When Ag2BeSiTe4 (I-4) (bands: hse06, direction: fastest, kelvin: 300, field: 100, length: 50) is calculated with ensemble Monte Carlo (on r2SCAN's valleys corrected by HSE06), the peak electron drift velocity is 0.72 10⁷ cm/s, the electric field to reach 90% of the maximum electron drift velocity is 28 kV/cm, the relative decrease in electron velocity between the peak-velocity field and twice that field is 16 %, the v_drift (electrons, F = 100 kV/cm) is 0.55 10⁷ cm/s, the average carrier energy for electrons under a 100 kV/cm applied field is 0.205 eV and the mean electron velocity over the first 50 nm of travel (E = 100 kV/cm) is 0.77 10⁷ cm/s.

We ran r2SCAN, for the best-conducting or the mean polarisation on orthorhombic Rb3AgAu3 (Imm2) and found that its energy ħω_pl of the lowest plasma resonance (highest-conductivity or mean polarisation) is 1.12 eV.

We ran r2SCAN on Li4CuGa2 (R-3m) and found that its direction-averaged CLTE at 300 K (full QHA with r2SCAN) is 31.8 10⁻⁶/K, its absolute ratio of negative- to positive-Grüneisen mode contributions to thermal expansion at 300 K, calculated with r²SCAN is 0.00 % and its E·⟨αL⟩² (⟨αL⟩ from r2SCAN at T = 300 K) is 63.5 J/(m³ K²).

We ran perturbation theory (r2SCAN) on tetragonal CuInSiTe4 (I-4) (temperature: 900, bands: hse06, carriers: electrons, doping: 19) and found that its clamped-ion permittivity ε∞ used for AMSET transport calculations is 10.3.

When Gd6WO12 (R-3) is calculated with HSE06, on the structure from r2SCAN, of the electrons alone, at long wavelengths, the optical birefringence is 0.051 and the refractive index n is 2.034.

We ran PBEsol on Mn3BeSi4 (P4/mmm) and found that its total magnetic moment per atom is 0.00 Bohr magnetons per atom.

When CaCd3Ti2Sn2O12 (P1) is calculated with HSE06, on the structure from HSEsol, of the electrons alone, at long wavelengths, the refractive index from the HSE06 hybrid functional is 2.155 and the birefringence Δn calculated with HSE06 is 0.026.

We ran r2SCAN on monoclinic Bi5Ir2O12 (C2/m) and found that its heat of formation is -1.12 eV/atom.

When hexagonal Na3HTe (P6_3/mmc) is calculated with phonons at Γ and the response to a field (r2SCAN), the AMSET input static dielectric constant ε0 is 11.9 and the effective polar phonon frequency in energy units is 28 meV.

We ran HSE06 on orthorhombic Ge2As2Se (Cmc2_1) and found that its calculated E_gap is 0.72 eV.

When hexagonal TaWN2 (P-6m2) is calculated with PBEsol, the ρ_calc is 15.79 g/cm^3, the decomposition energy ΔEd (compound minus competing phases) is 160 meV atom⁻¹ and the electronic DOS g(EF) is 0.40 per eV per atom.

We ran r2SCAN on ErNiZnSi2 (P4/nmm) and found that its plasma energy ħω_p (r2SCAN) is 4.77 eV, its ρ(300 K) for 8 nm × 8 nm wire from r2SCAN is 27.2 μΩ·cm, its r2SCAN electron-phonon resistivity at 77 K in the Ziman approximation is 2.00 μΩ·cm, its Drude mean free time of electrons at 300 K from the r2SCAN functional is 14.8 fs, its temperature coefficient of the phonon-limited resistivity at 300 K in r2SCAN is 0.381 % per K and its resistivity anisotropy ρ_max/ρ_min (r2SCAN) is 3.76.